First-principles data

1. 6-layer stack of BN in Ab Bc Ab Bc Ca Ab stacking, stacking sequence read from the bottom up, capital letters denote anions: r2SCAN+rVV10 (remark: not checked against measurements) interlayer adhesion energy per interface 21.71 meV/Å^2
2. penetration of atomic fluorine into the silicon-terminated (10-12) surface of TaSi₂, F_ads → F_sub for the weakest-bound of 5 adatoms per cell (4.9 atoms nm⁻²), minimum-energy sites, subsurface site taken within the first 2.15 Å, coadsorbates staying on the surface: rev-vdW-DF2 (remark: not checked against measurements) overall ΔE‡ (no ZPE correction) 3.66 eV, zero-point vibrational energy (ZPVE) correction to the barrier height 0 eV, attempt frequency ν_0 (T = 300 °C) 8.7e+11 s⁻¹
3. glassy CaMgSi₂O₆, reaction Ca-O + NH3 → Ca-NH2 + H-O of one molecule with one Ca-O bond, one representative bond (d = 2.36 Å), attacked Ca with 6 O neighbours, leaving O with 1 Si, 1 Mg and 1 Ca neighbours at 104° and 129° to the bond: PBE0-D3(BJ) on r2SCAN+rVV10 geometries (remark: barely checked against measurements; a learned potential made the glass; other bonds change too; probably about 0.2 eV too low, to judge by coupled cluster on molecules; the search is unsure in glasses with a metal; includes the molecule's move from another atom, where it may react more easily; the attacked bond doesn't fully break) activation barrier ΔE‡ referenced to the molecule's most stable precursor state at the bond 2.47 eV
4. monoclinic HfO2 (P21/c), Ba on Hf's site next to S on O's site, in its lowest form at each charge: HSE06 (remark: not checked against measurements) relaxation volume ΔV_rel of the 0 charge state 20.0 Å^3, biaxial strain coefficient of the formation energy, (001) plane, tensile strain positive, charge state q = 0 -481 meV/%, strain coefficient of the formation energy for uniaxial stress along [100], tension positive, charge state q = 0 -155 meV/%
5. clean anatase TiO₂(001), etch step CH2F2(g) → CH2 (on 2 O) + 2 F (each on 1 Ti), with the surface's Ti-O and Ti-O parted (CH2F2 breaking its C-F bond), 1.28 nm² surface cell: HSE06-D3(BJ)//r2SCAN+rVV10 (remark: not checked against measurements; the surface is metastable, as it has a lower form) intrinsic barrier from the adsorbed state 0.66 eV, ΔE_TS (relative to the separated reactants) 0.09 eV, activation energy of the reverse reaction 4.59 eV, maximum energy climb along the reaction path, from any state to a later one 0.66 eV
6. pristine Cu₂O(111), surface Cu atom (bonded to O; 1.1 Å below the adsorbate-free surface's top heavy atom; one of 4 alike) beside reacted 1,3-dimethylimidazol-2-ylidene (turned into C5H8N2O (with O from the slab, with no bond to the surface)), coverage = 0.81/nm2: r2SCAN on r2SCAN+rVV10 geometries (remark: another termination may be more stable; the surface is metastable, as it has a lower form; includes a rearrangement of the slab; other products may be lower) ground-state q_Bader(Cu) 0.26 e, Bader charge of Cu with the core hole (hole charge included) 0.77 e, initial-state Cu 2p3/2 CLS range over like atoms (max − min) 0.27 eV
7. (101) surface of α-cristobalite SiO₂ with 4.9 Q³ silanols/nm², band of the O-H stretch of weakly hydrogen-bonded OH bonded to Si (one mode per cell) at the reacting site after the step O-H* + SiMe3(NEt2) → O-SiMe2(NEt2)* + CH4, cell area 1.6 nm²: PBEsol (remark: the product may have lower forms) mean bond length ⟨r⟩ of the stretching bonds 0.981 Å
8. amorphous In-Ga oxide (In:Ga = 3:1), In atom (bonded to 6 O; 3.09 Å from the defect) at interstitial H (charge +1; as a hydroxyl; nearest metals Ga at 2.4 Å, In at 2.6 Å, In at 2.7 Å, In at 2.9 Å and In at 3.1 Å): r²SCAN (remark: not checked against measurements; a learned potential made the glass; without the cell's charged background, about 0.2 eV higher per unit of positive charge; with the core hole its sign may differ) initial-state In 1s core-level shift (CLS) from the mean In binding energy in the defect-free film -0.18 eV, In 1s binding energy shift without final-state effects, relative to the same atom in the absence of the defect 0.07 eV
9. surface reaction HCOOH(ads) → HCO(ads) + OH(ads) on CO-covered Rh(211) (9.4 CO per nm²), surface cell area 1.07 nm²: harmonic transition-state theory on r2SCAN+rVV10//rev-vdW-DF2 (remark: the same calculation in rev-vdW-DF2 missed its lab check on clean surfaces' barriers; the slab's lower magnetic state isn't used) log10 k_f(200 °C) in s⁻¹ -5.7, log10 k_f(300 °C) in s⁻¹ -2.5, log10 k_f(400 °C) in s⁻¹ -0.3, log10(k_rev/s⁻¹) at 300 °C, per site at unit coverages 0.9, log10 of the reactive sticking coefficient at 300 °C, neglecting site blocking by the layer -10.8
10. amorphous indium-zinc oxide (2:1 In:Zn), O atom (bonded to 3 In and 1 Zn at 2.15 to 2.39 Å), defect-free quenched configuration #5: r2SCAN with semicore states (remark: such values missed their lab check; a learned potential made the glass; the sign means little, as η is near 1) ¹⁷O QCC (C_Q) 2.68 MHz
11. AlI3 adsorbed on Al/Ni-terminated NiAl(110) precovered with 3.2 PF3 per nm², 0.94 nm² cell: rev-vdW-DF2 (remark: this method missed its lab check on clean surfaces; it may split as it lands) E_ad (negative = bound) -1.33 eV, ΔE_ads relative to the clean surface (positive = weaker adsorption) 0.73 eV
12. bare Si0.5Ge0.5(100), with buckled dimers (p(2×2)), surface Ge atom (bonded to 2 Si and Ge, and to Al of the adsorbate; 0.4 Å below the adsorbate-free surface's top heavy atom) beside reacted AlMe2Cl (split into CH3AlCl (on Ge and Si) and CH3 (on Si)), coverage 0.82 per nm²: HSE06 ΔSCF on r2SCAN+rVV10 geometries (remark: its lab check passed, but had no case like this; one random arrangement of the alloy; a 3p hole stands in for the 3d one; other products may be lower) binding energy E_b of the germanium 3d5/2 level with respect to the vacuum level of the surface without adsorbates (calibrated to one measured line) 34.07 eV, Ge 3d5/2 CLS relative to the substrate component 0.13 eV